Simulation summary

compound; case; theory; remark; binding energy (positive if bound) relative to interstitial H 4.5 Å into the amorphous Si2N2O (Fermi level at the VBM of Si) [eV]; binding energy (positive if bound) relative to interstitial H 4.5 Å into the amorphous Si2N2O (Fermi level at mid-gap of Si) [eV]; binding energy (positive if bound) relative to interstitial H 4.5 Å into the amorphous Si2N2O (Fermi level at the CBM of Si) [eV]
dangling bond on twofold Si-coordinated N with H added near the Si2N2O/Si(001) interface; in the amorphous Si2N2O, 4.7 Å away from interface 2; HSE06; "one site in one model; a lower structure may be missing; not checked against measurements"; 1.13; 1.13; 1.13